First-principles data

A two-dimensional (2D) nanosheet of WS₂ (tungsten(IV) sulfide) was studied in SCAN (remark: without LO-TO splitting), where its highest optical phonon frequency at Γ equals 441 cm-1.

FePt2Ni5 [P4/mmm] (+0.75% biaxial strain in the (001) plane) was studied in LDA, where its average DOS within approximately ±0.2 eV of the Fermi level equals 1.340 states/eV per atom, its spin polarization near EF equals -52.33 % and its maximum local spin moment equals 2.882 μB.

Within PBE, tetragonal lead(II) titanate [P4mm, no. 99] (-1.5% uniaxial strain along [100]) is found to have a length of lattice vector c of 4.824 Å, a theoretical density of 7.150 g/cc, an average nearest-neighbor distance ⟨dNN⟩ of 1.988 Å, a d_min(O–first shell) of 1.744 Å, a longest O bond length in the first coordination shell of 2.000 Å and an average strain perpendicular to the loading direction of 0.744 %. Experiment gives unstrained PbTiO3 (P4mm) a density of 7.72 g/cm³ (ceramic). Experiment gives unstrained PbTiO3 (tetragonal, P4mm) a = 3.905, c = 4.152 Å (298 K).

WSiC₂ [P3m1, no. 156] (at 16 GPa) was studied in PET-OMat-S (machine-learned potential), where its average volume per atom equals 10.9 Å³/atom.

Within r2SCAN, cubic perovskite BaCrO3 [Pm-3m] (remark: not the ground state) is found to have a theoretical density of 6.539 g/cc, an average nearest-neighbor distance ⟨dNN⟩ of 2.123 Å, a length of lattice vector a of 3.921 Å and a mean distance between the chromium site and the 6 closest atoms of 1.960 Å.

Within PBE, ZrTiN₂ [P-6m2, no. 187] (started as P3m1) is found to have an average DOS within approximately ±0.2 eV of the Fermi level of 0.287 states/eV per atom and a relative energy E_rel (reference: P-6m2 structure) of 0.00 meV atom⁻¹.

Ba₂SrPbO [P4/mmm, no. 123] (+3.6% biaxial strain in the (001) plane, other dimensions held) was studied in PET-MAD-S 1.6 (machine-learned potential), where its E_strain equals 21.92 meV atom⁻¹ and its mean in-plane stress σ∥ (positive = tensile) equals 2.877 GPa.

Within HSE06@PBE, Mg₂CdZnO₄ [P4/mmm, no. 123] (+2% biaxial strain in the (110) plane, other dimensions held) is found to have a theoretical bandgap of 1.65 eV.

Within HSE06@PBE, PbSi4C7 [P-6] is found to have a theoretical bandgap of 0.74 eV.

3R-MoS2 [R3m] (at 1 GPa) was studied in LDA, where its theoretical bandgap equals 0.61 eV.

Within PBE, Ge₂As₂Te₅ [P-3m1, no. 164] (at 1 GPa) (remark: doubtful: the gap is so narrow that the bands may be inverted) is found to have a CBM effective mass of 0.08 mₑ.

ZnPb₃ [Fm-3m, no. 225] was studied in revPBE, where its theoretical bandgap equals 0.00 eV.